First-principles data

crystal & symmetry & case & functional & remark & result \\
\hline
tetragonal PbTiO3 & P4mm & Be on Ti's site & r2SCAN & - & nearest-neighbour distance d$_{NN}$ of Be (neighbour: O), charge 0 1.55 angstrom; Be off-site displacement, q = 0 1.00 angstrom; nearest-neighbour distance d$_{NN}$ of Be (neighbour: O), charge -2 1.55 angstrom; Be off-site displacement, q = -2 0.78 angstrom \\
YAG (Y$_{3}$Al$_{5}$O$_{12}$) & - & Be$_\text{Y}$ & HSE06 & this charge state isn't settled & nearest-neighbour distance d$_{NN}$ of Be (neighbour: O), charge -1 1.59 angstrom; Be off-site displacement, q = -1 1.28 angstrom \\